r2SCAN-L predicts that AlCuIr2 (Fm-3m) has a density of states within about 0.2 eV of the Fermi level of 0.946 states/eV per atom and a mean Fermi velocity of 3.870 10⁵ m/s. DFT-PBEsol gives MgZnY (P-62m) a density of states within about 0.2 eV of the Fermi level of 1.006 states/eV per atom. DFT-HSE06 gives MnFeNiGa (F-43m) (at 2.5 GPa) a density of states within about 0.2 eV of the Fermi level of 0.828 states/eV per atom and a spin polarisation near the Fermi level of -68.45 %. SG4 predicts that AgBaO2 (Cmmm) (on the lattice of SrAgO2) has a density of states within about 0.2 eV of the Fermi level of 0.388 states/eV per atom. DFT (LDA) gives Ti3Zr3Ge2Sb (P-62m) a density of states within about 0.2 eV of the Fermi level of 0.472 states/eV per atom. DFT-PBEsol gives AlBNP (Pmm2) (+2.4% uniaxial strain along [001], other dimensions held) a density of states within about 0.2 eV of the Fermi level of 0.190 states/eV per atom, a mean Fermi velocity of 7.879 10⁵ m/s, a Drude plasma energy (mean over directions) of 5.548 eV and a resistivity times mean free path, ρλ (mean over directions) of 14.29 10⁻¹⁶ Ω m². optB88-vdW gives Nb2W2CN3 (Amm2) a density of states within about 0.2 eV of the Fermi level of 0.278 states/eV per atom. HISS predicts that CaLaSi2 (Cmcm) has a density of states within about 0.2 eV of the Fermi level of 0.404 states/eV per atom. HISS predicts that Ag5Nb (P4/mmm) has a density of states within about 0.2 eV of the Fermi level of 0.468 states/eV per atom. AM05 gives MoPd3 (R-3m) (+4.5% shear strain between [1-100] and [11-20]) a density of states within about 0.2 eV of the Fermi level of 1.014 states/eV per atom and a mean Fermi velocity of 3.920 10⁵ m/s. DFT (LDA) predicts that HfMoSi2C4 (P3m1) has a density of states within about 0.2 eV of the Fermi level of 0.378 states/eV per atom. DFT-r2SCAN predicts that Au6PdAg (I4/mmm) (remark: doubtful) has a density of states within about 0.2 eV of the Fermi level of 0.311 states/eV per atom. DFT-r2SCAN predicts that Ga3La2Sr (P4/mmm) has a density of states within about 0.2 eV of the Fermi level of 0.572 states/eV per atom. DFT-PBEsol predicts that Al3B2P3Sb2 (R3m) has a density of states within about 0.2 eV of the Fermi level of 0.156 states/eV per atom. rSCAN predicts that Ba2ZnAu (P3m1) has a density of states within about 0.2 eV of the Fermi level of 1.068 states/eV per atom. DFT-PBEsol predicts that CuPdScGe2 (I-4m2) has a density of states within about 0.2 eV of the Fermi level of 0.360 states/eV per atom. TPSS gives MoW3 (Cmcm) a density of states within about 0.2 eV of the Fermi level of 0.462 states/eV per atom. DFT-HSE06 gives hexagonal InNi3 a density of states within about 0.2 eV of the Fermi level of 0.380 states/eV per atom, a spin polarisation near the Fermi level of -34.86 % and a largest spin moment on one atom of 0.669 μB. DFT (LDA) predicts that TiPtAl2 (Fm-3m) has a density of states within about 0.2 eV of the Fermi level of 1.053 states/eV per atom, a mean Fermi velocity of 2.209 10⁵ m/s, a spin polarisation near the Fermi level of 21.02 % and a largest spin moment on one atom of 0.912 μB. DFT-r2SCAN predicts that InAgSb2 (Pmm2) has a density of states within about 0.2 eV of the Fermi level of 0.486 states/eV per atom and a mean Fermi velocity of 8.192 10⁵ m/s. MS-PBEl predicts that iron monoboride (P-6m2) has a density of states within about 0.2 eV of the Fermi level of 0.404 states/eV per atom and a mean Fermi velocity of 3.909 10⁵ m/s. HISS gives Cu3Ag2Ni (P2/m) a density of states within about 0.2 eV of the Fermi level of 0.244 states/eV per atom. DFT-HSE06 predicts that quaternary Heusler SnNiCoMn (+1% biaxial strain in the (001) plane, other dimensions held) has a density of states within about 0.2 eV of the Fermi level of 0.174 states/eV per atom, a spin polarisation near the Fermi level of 43.28 %, a largest spin moment on one atom of 4.150 μB, an energy relative to the unstrained cell of 2.306 meV/atom and a mean in-plane stress, positive in tension of 2.618 GPa. DFT (LDA) gives Sc2GeC (R3m) a density of states within about 0.2 eV of the Fermi level of 0.332 states/eV per atom and a mean Fermi velocity of 5.070 10⁵ m/s.